DFT results

Crystal & Symmetry & Case & Functional & Remark & Result \\
\hline
tantalum(III) nitride & P-6m2, no. 187 & freestanding 0.76-nm-thick (10-10)-oriented thin film, 6-atomic-layer slab, asymmetrically terminated, topmost layer Ta, 300 K, J ∥ [1-210] & r2SCAN & not checked against measurements & ballistic conductance per unit width 6.23 G₀/nm; area-normalized ballistic conductance 0.632 ×10¹⁵ S/m²; specific ballistic conductance (G/A) divided by its bulk value 17.7; σ/σ_bulk (same constant τ) 19.5 \\
first intermediate in the aqueous cleavage of the Si-N bond of Si(NH2)3-N(CH3)SiH3 (a cluster model of SiCN) by water & - & 3 further explicit waters, in pure water, associative path; at this point: adduct & B3LYP-D4/C-PCM & - & distance between the central Si and the leaving N 1.752 Å; Si-O bond length (entering group) 1.757 Å; angle between the newly bound group and the leaving group at the reaction center 96 degrees \\
Cu2O(100) with 5.6 bridging OH per nm² (a model of copper's native oxide) & - & H2O adsorbed on a full inhibitor layer of acetic acid (bound by AcOH + OH* → C2H3O2* + H2O; 5.6 per nm²), 1.43 nm² cell, gas at 10 Pa & transition-state theory on optB88-vdW//r2SCAN+rVV10 & r2SCAN+rVV10 missed its lab check on layers' densities and losses; the reference surface relaxed to a lower form & log₁₀ of the equilibrium fractional surface coverage of the undissociated molecule at 250 °C, reactions excluded -9.2 \\
a-SiCN:H with 39 at.% H (modeled as Si36N22C28H54) & - & reaction Si-C + CH3OH → Si-OCH3 + H-C of one molecule with one Si-C bond, one representative site, d(Si–C) = 1.89 Å, attacked Si bound to 3 N + 1 C, leaving C to 2 H + 2 Si, ∠Si–C–X = 107°, 110°, 115° & transition-state theory on r2SCAN+rVV10 & not checked against measurements; the glass is a bond-switching model; may be several orders of magnitude too high; no tunnelling or back reaction & log₁₀ k (k in s⁻¹, from the reactant complex, 25 °C) -40.4; log10(r/s⁻¹) for the per-bond rate r at 25 °C and an equilibrium gas pressure of 1 bar -40.4 \\
β-trisilicon tetranitride & - & point defect Au_Si, net magnetization 1 μB (q = -2), 0 μB (q = -3) & DD-r2SCAN & such barriers missed their lab check, and real ones can be far lower & activation barrier for capture of an electron at charge -2, Marcus model 1.03 eV; Marcus-theory energy barrier to hole capture, initial charge -3 2.42 eV \\
wurtzite GaN carrying Be on the cation sublattice at 2.08% site occupancy and O on the anion sublattice at 2.08% site occupancy & - & fully relaxed, single Ga47BeN47O SQS & PBEsol & not checked against measurements & electromechanical coupling coefficient k_t² 1.6 % \\
dehydrated amorphous SiO2 with strained, exposed Si sites and 1.4 free OH/nm² & - & surface Si atom (bonded to H and 3 O; 1.4 Å below the adsorbate-free surface's top heavy atom) beside reacted SiH3(NiPr2) (split into C6H16NSi (on O) and H (on Si)), 0.69 nm⁻² coverage & r2SCAN+rVV10 & one small patch, and a learned potential made the glass; the surface is metastable, as it has a lower form; other products may be lower & r(Si-H) 1.47 Å; minimum Si–O bond length 1.62 Å; distance from Si to its farthest bonded O neighbor 1.64 Å \\
non-crystalline In–Ga–Zn oxide with [In]:[Ga]:[Zn] = 2:2:1 & - & In atom (with a share of the trapped electrons; neighbours O at 2.15, 2.17 and 2.36 Å; nearest metal Ga at 2.69 Å; 3.96 Å from the defect) at interstitial H (charge -1; as a hydroxyl; nearest metals Zn at 2.5 Å, Ga at 2.5 Å, In at 2.7 Å, Ga at 2.8 Å and Ga at 2.8 Å) & HSE06 on r2SCAN geometries & such values missed their lab check, which had only other elements; a learned potential made the glass; metals trap two of the electrons, and in HSE06 such forms are almost never as stable as charge +1; the sign means little, as η is near 1 & C_Q(¹¹⁵In) 384 MHz; EFG asymmetry parameter η 0.92 \\
Sb-doped SiGe (F-43m, 6.25% of Ge sites substituted, 1.5×10²¹ cm⁻³) & - & atomically ordered alloy, neutral dopants on a regular lattice, r2SCAN cell of the dopant-free crystal, SOC off & HSE06 on r2SCAN geometries & not checked against measurements & cell volume times rms matrix element of the dopant potential between conduction states separated by 1.13 Å⁻¹ and lying 0.07 eV from the band edge 59 eV Å³ \\
CCH2CH2CCCH2CHC* → CCH2CH2CCCHCHC* + H* on Ir(111) & - & - & harmonic transition-state theory on r2SCAN+rVV10//rev-vdW-DF2 & the same calculation in rev-vdW-DF2 missed its lab check on barriers & lg(k_fwd/s⁻¹) at 200 °C 2.4; lg(k_fwd/s⁻¹) at 300 °C 4.3; lg(k_fwd/s⁻¹) at 400 °C 5.7; log10(k_rev/s⁻¹) at 300 °C, per site at unit coverages 3.5 \\
amorphous ternary oxide containing indium and zinc in a mole ratio of 5 to 1 & - & In atom (bonded to 5 O at 2.08 to 2.28 Å) (the higher in coupling of 2 such), melt-quench model no. 1, without defects & HSE06 on r2SCAN geometries & such values missed their lab check, which had only other elements; a learned potential made the glass & C_Q(¹¹⁵In) 236 MHz \\
wurtzite Al0.75Sc0.25N carrying Ti on the cation sublattice at 8.33% site occupancy and C on the anion sublattice at 8.33% site occupancy & - & fully relaxed, single Al32Sc12Ti4C4N44 SQS & HSE06 & the same calculation in r2SCAN+rVV10 missed its lab check & high-frequency dielectric constant perpendicular to the c axis 5.09; ε_∞,∥ 5.47 \\